1. hydroxylated (101) surface of α-cristobalite SiO2, 4.9 OH nm⁻², all single silanols, reaction O-Hf(C5H5)(NMe2)2* → O-HfH(C5H5)(NMe2)* + MeN=CH2 (β-hydride elimination; following O-H* + HfCp(NMe2)3 → O-Hf(C5H5)(NMe2)2* + HNMe2; the grafted Hf is bonded to one O of the surface), 1.63 nm² cell: transition-state theory on RPBE//r²SCAN+rVV10 (remark: not checked against measurements; a lower path may exist; the products lie above the transition state) decadic logarithm of the kinetic constant for passing over the barrier, k in s⁻¹, at 100 °C -13.0, decadic logarithm of the kinetic constant for passing over the barrier, k in s⁻¹, at 200 °C -7.5, decadic logarithm of the kinetic constant for passing over the barrier, k in s⁻¹, at 300 °C -3.9, decadic logarithm of the kinetic constant for passing over the barrier, k in s⁻¹, at 400 °C -1.4
2. low-density amorphous InGaZnO4 (5.53 g/cm³), O atom (bonded to 1 In and 2 Zn at 1.91 to 2.05 Å), defect-free, quenched sample 3: HSE06 on r²SCAN geometries (remark: such values missed their lab check; a learned potential made the glass) ¹⁷O quadrupole coupling C_Q (eQV_zz/h) 5.22 MHz
3. Ru (P63/mmc), migration of a substitutional Mn impurity atom into a neighboring V_Ru, 2.7 Å jump with fractional vector 1, 1, 0: RPBE + a wind-force scattering model (remark: the same calculation in r2SCAN missed its lab check; the calculated sign isn't robust; its sign is often wrong in transition metals) wind effective charge–resistivity product K for current along the hop direction (negative if the atom is pushed with the electrons) 17 micro-ohm cm
4. amorphous HfO2 with 6.7 OH per nm², C atom (bonded to 3 H and C; one of 3 alike) of intact adsorbed tBuCOOH, coverage 0.84 per nm²: PBEsol ΔSCF on r²SCAN+rVV10 geometries (remark: not checked against measurements; one small patch, and a learned potential made the glass; at best metastable, as a reacted form is lower) core-level C 1s binding-energy shift (relative to C bonded to 3 H and C in gaseous tBuCOOH) -1.15 eV
5. H-terminated Si(110) (one H per top-layer Si atom), reaction Si-H* + aniline → Si-NHPh* + H2, 1.25 nm² cell: r²SCAN+rVV10 N-Si distance of the bond formed in the reaction, in the product geometry 1.74 Å
6. surface step Mo(CH2CHCH2)* + H* → Mo* + CH3CHCH2* on the Mo(110) surface: optB88-vdW//rev-vdW-DF2 (remark: the same calculation in rev-vdW-DF2 missed its lab check) activation energy relative to the separately adsorbed reactants 1.17 eV